At the r2SCAN+rVV10 level, a vacuum-separated Hf0.5Zr0.5O2 (010) slab containing 6 cation planes and constructed from the antipolar orthorhombic structure (space group Pbca) (layered order with alternate Hf and Zr planes, 10.0 × 5.2 × 5.1 Å reference cell for indices, -3% biaxial lattice strain, no surface passivation) (remark: not checked against measurements) shows an effective coordination number in cation layer 1 from the surface, averaged over both faces of 5.05, an effective coordination number in cation layer 2 from the surface, averaged over both faces of 6.65 and an effective coordination number in cation layer 3 from the surface, averaged over both faces of 6.8.
According to r2SCAN+rVV10, a freestanding (210)-oriented film of rocksalt MgO (Fm-3m, 26 cation layers thick) (uncovered surfaces) (remark: not checked against measurements) has an effective coordination number in cation layer 1 from the surface, averaged over both faces of 3.9, an effective coordination number in cation layer 2 from the surface, averaged over both faces of 4.9, an effective coordination number in cation layer 3 from the surface, averaged over both faces of 5.8, an effective coordination number in cation layer 4 from the surface, averaged over both faces of 6.0, an effective coordination number in cation layer 5 from the surface, averaged over both faces of 6.0 and an effective coordination number in cation layer 6 from the surface, averaged over both faces of 6.0.
At the r2SCAN+rVV10 level, a freestanding (111)-oriented HfO2 thin film 5 cation layers thick, cut from the ferroelectric orthorhombic Pca2_1 phase (polar direction [001], 1×2 periodicity, adsorbed F⁻ (positive face) and F substituting for lattice O (negative face), each at 3 per 90 Å² cell) (remark: not checked against measurements) shows an effective coordination number (ECN) in cation layer 1, counting from the positively polarised face of 5.9, an effective coordination number (ECN) in cation layer 2, counting from the positively polarised face of 6.9, an effective coordination number (ECN) in cation layer 3, counting from the positively polarised face of 6.8, an effective coordination number (ECN) in cation layer 4, counting from the positively polarised face of 6.7 and an effective coordination number (ECN) in cation layer 5, counting from the positively polarised face of 6.0.
At the r2SCAN+rVV10 level, a free-standing (0001) film of 4 cation layers cut from layered hexagonal (P63/mmc) ZnO (3.4 x 3.4 x 4.4 Å reference cell for hkl, uncovered surfaces) (remark: not checked against measurements) shows an effective coordination number in cation layer 1 from the surface, averaged over both faces of 3.7 and an effective coordination number in cation layer 2 from the surface, averaged over both faces of 4.4.
According to r2SCAN+rVV10, an isolated slab with 6 metal-atom layers built from bulk P42/nmc ZrO2 in the (001) orientation (indices based on a 3.6 × 3.6 × 5.2 Å unit cell, +1.5% in-plane biaxial strain, no adsorbates) (remark: not checked against measurements; it may have no barrier to the lower form; only metastable) has an effective coordination number in cation layer 1 from the surface, averaged over both faces of 4.75, an effective coordination number in cation layer 2 from the surface, averaged over both faces of 5.8 and an effective coordination number in cation layer 3 from the surface, averaged over both faces of 6.0.
According to r2SCAN+rVV10, a freestanding (100)-oriented film of rocksalt AlN (Fm-3m, 9 cation layers thick) (uncovered surfaces) (remark: not checked against measurements) has an effective coordination number in cation layer 1 from the surface, averaged over both faces of 5.0, an effective coordination number in cation layer 2 from the surface, averaged over both faces of 6.0, an effective coordination number in cation layer 3 from the surface, averaged over both faces of 6.0, an effective coordination number in cation layer 4 from the surface, averaged over both faces of 6.0 and an effective coordination number in cation layer 5 from the surface, averaged over both faces of 6.0.
According to r2SCAN+rVV10, a free-standing (111) film of 4 cation layers cut from brookite (Pbca) TiO2 (indexed on a 9.2 × 5.4 × 5.1 Å cell, bare) (remark: not checked against measurements) has an effective coordination number in cation layer 1 from the surface, averaged over both faces of 4.9 and an effective coordination number in cation layer 2 from the surface, averaged over both faces of 5.6.
At the r2SCAN+rVV10 level, a freestanding rutile-type GeO2 (P42/mnm) nanosheet with (101) faces and a thickness of 2 cation layers (uncovered surfaces) (remark: not checked against measurements; the film left that phase as it relaxed, and what it became depends on the search) shows an effective coordination number in cation layer 1 from the surface, averaged over both faces of 4.0.